crystal & case & method & remark & result \\
\hline
amorphous SiO2 with 4.1 OH per nm² & band of the Si-O stretch of OH bonded to Si (the lower in wavenumber of 2 such; one mode per cell) at the reacting site after the step O-H* + SiMe3(NMe2) → O-SiMe2(NMe2)* + CH4, 1.5 nm² cell & GGA-PBEsol & not checked against measurements; one small patch, and a learned potential made the glass; the product may have lower forms; rough, from few k-points & infrared intensity (per cell, summed over both in-plane directions) 160 km/mol \\
Si(110) surface with all other sites capped by H & band of the umbrella of GeH3 bonded to Ge (one mode per cell) at the reacting site after the step Ge2H6(g) → Ge2H5* + H* (at two bonded surface atoms (bare Si and bare Si)), 1.3 nm² cell & r2SCAN+rVV10 & not checked against measurements; the product may have lower forms & infrared intensity (per cell, field normal to the surface) 52 km/mol \\